Within DFT-HSE06, a substitutional aluminum impurity at the cadmium site ($\mathrm{Al_{Cd}}$) in Cd$_{2}$HgZnSe$_{4}$ [Amm2] (substitution level 1/8) (remark: doubtful: it includes the strain energy of another functional's geometry) is found to have a substitution energy of 0.4 eV.
A substitutional calcium impurity at the yttrium site ($\mathrm{Ca_{Y}}$) (site 1 of 2) in Y$_{3}$C [Immm] (substitution level 1/27) was studied in DFT-HSE06, where its substitution energy equals 0.6 eV.
A substitutional chromium impurity at the copper site ($\mathrm{Cr_{Cu}}$) in L10 AuCu (substitution level 1/16) was studied in r²SCAN+rVV10, where its substitution energy equals 0.2 eV.
Zn substituting for In in In2Ga2AlAs5 [I-4m2] (1 in 6) was studied in DFT-HSE06 (remark: doubtful: it includes the strain energy of another functional's geometry), where its substitution energy equals 0.8 eV.